formula & case & theory & remark & Mo 3d5/2 core-electron binding energy (CEBE) from EF on a scale anchored to one measured line [eV] & Mo 3d5/2 core-level shift with respect to the substrate line [eV] \\
\hline
Mo(110) (clean surface) & surface Mo atom (bonded to 10 Mo, and to C of the adsorbate; level with the adsorbate-free surface's top heavy atom; one of 3 alike) beside reacted AlMe2(OiPr) (split into C4H10AlO (on Mo) and CH3 (on Mo)), surface coverage 0.89 nm⁻² & PBEsol ΔSCF on r2SCAN+rVV10 geometries & its lab check passed, but had no case like this; other products may be lower & 227.74 & -0.16 \\